Calculated properties

Mo3 Nb1 W2 (Cmmm, No. 65)
functional: PET-OMAD-S (machine-learned potential)
enthalpy of formation: -0.04 eV/atom

Ca1 Cr2 O8 Sr1 (I-4m2, No. 119)
functional: HSE06 hybrid DFT
enthalpy of formation: -2.20 eV/atom

In1 Pd12 Sc3 (P4/mmm, No. 123)
functional: r2SCAN meta-GGA
enthalpy of formation: -0.79 eV/atom

Nb1 Si1 Ti1 (Ima2, No. 46)
functional: vdW-DF-cx
remark: doubtful: it includes the strain energy of another functional's geometry
enthalpy of formation: -0.68 eV/atom

C4 Cr1 Mo2 N2 Nb3 (C2/m, No. 12)
functional: r2SCAN meta-GGA
remark: not the ground state; doubtful: it includes the strain energy of another functional's geometry
enthalpy of formation: -0.31 eV/atom

Ga2 In6 Se7 Te1 (Cm, No. 8)
functional: TM
remark: doubtful: it includes the strain energy of another functional's geometry
enthalpy of formation: -0.46 eV/atom

CuGaSTe (Cc)
functional: HSE06 hybrid DFT
enthalpy of formation: -0.54 eV/atom

As3 Bi1 La4 O4 Ti2 Zn2 (Fmm2, No. 42)
functional: r2SCAN+D3(BJ)
remark: doubtful: it includes the strain energy of another functional's geometry
enthalpy of formation: -2.07 eV/atom

O4 Ti1 V1 (I41md, No. 109)
functional: TM
remark: doubtful: it includes the strain energy of another functional's geometry
enthalpy of formation: -2.76 eV/atom

Nb4 Sn3 (I4/mmm, No. 139)
functional: PET-OMat-S (machine-learned potential)
enthalpy of formation: -0.12 eV/atom

Zr3Au2Al (Fd-3m)
functional: HSE06 hybrid DFT
remark: doubtful: it includes the strain energy of another functional's geometry
enthalpy of formation: -0.50 eV/atom

Ba1 Lu4 O9 Sr2 (R3, No. 146)
functional: MACE-MPA-0 (machine-learned potential)
enthalpy of formation: -3.46 eV/atom